| crystal | symmetry | theory | near-Fermi-level density of states (DOS, window half-width ≈ 0.4 eV) [states/eV per atom] |
|---|---|---|---|
| ScNiSn | Pnma | HSE12 | 0.319 |